1. 2H-WS2: r2SCAN+rVV10 theoretical band gap 1.13 eV; vs experiment: band gap = 1.4 eV (bulk, indirect)
2. Co2LiIO6 (R3, #146): PBEsol (remark: without LO-TO splitting) top optical phonon 614 cm-1